DFT results

With ωB97M-V//r2SCAN+rVV10, we obtain for the reaction O-H* + Hf(OtBu)4 → O-Hf(OtBu)3* + tBuOH (Hf(OtBu)4 = tetrakis(tert-butoxo)hafnium) at a full inhibitor layer of bis(dimethylamino)dimethylsilane (bound by SiMe2(NMe2)2 + H* → SiC4H12N* + C2H7N; 2.1 per nm²), less one molecule per cell, on amorphous SiO2 with 4.1 OH per nm² (1.45 nm² cell) (remark: not checked against measurements; crowded by its periodic images; one patch of a glass that a learned potential made; the reference layer relaxed to a lower form; the slab has a lower form) an activation barrier (from the adsorbed state) of 0.51 eV.